Calculated properties

Crystal & Theory & Remark & Thermochemical threshold energy at 0 K [eV] \\
\hline
the gas-phase dissociative electron attachment e⁻ + MoCl4Br → MoCl4 + Br⁻ & PBE0-D3(BJ)//ωB97X-D3(BJ) & not checked against measurements & -1.97 \\
gas-phase dissociative electron attachment e⁻ + Ru(MeCp)H → Ru(MeCp) + H⁻ & B2GP-PLYP-D3(BJ)//ωB97X-D3(BJ) & not checked against measurements & 2.70 \\
gas-phase ion-pair formation e⁻ + SiH2Ph → SiH2⁻ + Ph⁺ + e⁻ & r²SCAN-D4//ωB97X-D3(BJ) & not checked against measurements & 10.27 \\
gas-phase dissociative ionization e⁻ + InH2(OSiMe3) → InH2 + OSiMe3⁺ (rearranged) + 2 e⁻ & B2GP-PLYP-D3(BJ)//ωB97X-D3(BJ) & not checked against measurements & 10.14 \\